polar o-phase (Pca21) ZrO2 (100) film with 6 layers of metal ions and vacuum on both sides, P along c, 1×2 supercell, clean faces, 1 Sn_Zr per 51 Å² cell, dopants in the subsurface cation layer by r²SCAN+rVV10 (remark: this method missed its lab check; the doped film is only metastable with the dopants in the middle) -> segregation energy from the film's middle (negative if favorable) -0.068 eV per Sn